hexagonal TiB₂ (P6/mmm), nitrogen in an interstitial position (Nᵢ), another low site, N next to 2 B, 1.10 Å from the nearest ideal B site by DFT (r2SCAN) → shortest N-B interatomic distance 1.42 Å